Computed values

Formula, Space group, System, experiment, Functional, Remark, Energy of formation [eV/atom]
titania (TiO2), "P3_221, No. 154", -, TiO2 (phase not stated): formation enthalpy -944.7 kJ/mol (298 K), SevenNet-0 (machine-learned potential), -, -3.05
AlSc2YN4, "I-4m2, No. 119", -, -, revPBE, doubtful: it includes the strain energy of another functional's geometry, -1.32
MoSSe, "P6_3mc, No. 186", "nanosheet, 1 monolayer", -, PBE+D3(BJ), -, -0.74
ordered InSbTe2.5Se0.5, -, nanosheet, -, PET-OMat-S+D3(BJ) (machine-learned potential), -, -0.13